First-principles data

With DFT-r2SCAN, we obtain for La36MoO72W5 (P-1) a crystallographic density D_x of 6.51 g/cc, an E_compound − E_competing phases of 1 meV/atom and a cohesive energy of 6.93 eV atom⁻¹.
Calculations on DyMnSi (Pnma) with DFT-r2SCAN yield a crystallographic density D_x of 7.16 g/cc, an E_compound − E_competing phases of 7 meV/atom and an electronic DOS g(E_F) of 0.73 per eV per atom.
Calculations on Bi2GaIn3Se9 (P2_1/m) (spin-paired calculation) with r2SCAN+rVV10 yield a crystallographic density D_x of 6.37 g/cc and a cohesive energy of 3.28 eV atom⁻¹.
With DFT-r2SCAN, we obtain for La3Ru (Pnma) a crystallographic density D_x of 6.90 g/cc, an E_compound − E_competing phases of 25 meV/atom, a cohesive energy of 4.77 eV atom⁻¹ and an electronic DOS g(E_F) of 1.04 per eV per atom.
With DFT-r2SCAN, we obtain for GaGdGe2Zn (P3m1) a crystallographic density D_x of 6.98 g/cc, an E_compound − E_competing phases of 13 meV/atom, a cohesive energy of 3.67 eV atom⁻¹ and an electronic DOS g(E_F) of 0.12 per eV per atom.
With DFT-r2SCAN, we obtain for podlesnoite (BaC2Ca2F2O6) a crystallographic density D_x of 3.63 g/cc, an E_compound − E_competing phases of -1 meV/atom and a cohesive energy of 5.96 eV atom⁻¹. Measurements on BaC2Ca2F2O6 (Cmcm) find a density of 3.62 g/cm³ (podlesnoite).
Calculations on GaMn5Rh6 (Cmmm) with DFT-r2SCAN yield a crystallographic density D_x of 9.58 g/cc, an E_compound − E_competing phases of -2 meV/atom, a cohesive energy of 4.81 eV atom⁻¹ and an electronic DOS g(E_F) of 0.51 per eV per atom.
With DFT-r2SCAN, we obtain for BiCa2MnO6 (P2_1/c) a crystallographic density D_x of 5.97 g/cc, an E_compound − E_competing phases of 70 meV/atom, a cohesive energy of 4.93 eV atom⁻¹ and an electronic DOS g(E_F) of 0.18 per eV per atom.